Computed values

## TaNi12Sn3 in No. 123
r2SCAN meta-GGA results
reflectivity for light of wavelength 450 nm: 52 %
reflectivity for light of wavelength 550 nm: 58 %
reflectivity for light of wavelength 633 nm: 65 %
reflectivity for light of wavelength 650 nm: 66 %

## Th2Co in No. 12
r2SCAN meta-GGA results
reflectivity for light of wavelength 450 nm: 63 %
reflectivity for light of wavelength 550 nm: 66 %
reflectivity for light of wavelength 633 nm: 67 %
reflectivity for light of wavelength 650 nm: 67 %

## La3Rh4Ga4 in No. 12
r2SCAN meta-GGA results
reflectivity for light of wavelength 450 nm: 54 %
reflectivity for light of wavelength 550 nm: 57 %
reflectivity for light of wavelength 633 nm: 56 %
reflectivity for light of wavelength 650 nm: 56 %

## SrNi3Ge2 in No. 194
r2SCAN meta-GGA results
reflectivity for light of wavelength 450 nm: 40 %
reflectivity for light of wavelength 550 nm: 47 %
reflectivity for light of wavelength 633 nm: 54 %
reflectivity for light of wavelength 650 nm: 56 %

## ZrTiN in No. 12
r2SCAN meta-GGA results
reflectivity for light of wavelength 450 nm: 44 %
reflectivity for light of wavelength 550 nm: 48 %
reflectivity for light of wavelength 633 nm: 49 %
reflectivity for light of wavelength 650 nm: 49 %

## Cu5Au in No. 8
r2SCAN meta-GGA results
reflectivity for light of wavelength 450 nm: 60 %
reflectivity for light of wavelength 550 nm: 65 %
reflectivity for light of wavelength 633 nm: 69 %
reflectivity for light of wavelength 650 nm: 69 %

## Hf3Pd12Zn in No. 123
r2SCAN meta-GGA results
reflectivity for light of wavelength 450 nm: 62 %
reflectivity for light of wavelength 550 nm: 61 %
reflectivity for light of wavelength 633 nm: 57 %
reflectivity for light of wavelength 650 nm: 55 %

## Ag8Ga2Al in C2/m
r2SCAN meta-GGA results
reflectivity for light of wavelength 450 nm: 68 %
reflectivity for light of wavelength 550 nm: 74 %
reflectivity for light of wavelength 633 nm: 76 %
reflectivity for light of wavelength 650 nm: 77 %